Computed values

Formula & Case & Theory & Remark & Harmonic vibrational frequency (intensity-weighted average) [cm^-1] \\
\hline
fully H-covered Si(111) surface (one terminal H per first-layer Si) & band of the symmetric C-H stretch of CH3 bonded to N (3 modes per cell) at the reacting site after the step Si-H* + Hf(NEtMe)4 → Si-Hf(NEtMe)3* + HNEtMe, cell area 1.2 nm² & PBEsol & the product may have lower forms & 2855 \\
SiO2(101) (α-cristobalite, 4.9 single silanols/nm²) & band of the antisymmetric deformation of CH3 bonded to C (mixed with the scissor of CH2 bonded to two C; 2 modes per cell) at the reacting site after the step O-H* + Si(nPr)Cl3 → O-Si(nPr)Cl2* + HCl, cell area 1.6 nm² & rev-vdW-DF2 & such values missed their lab check in r2SCAN+rVV10; the product may have lower forms & 1448 \\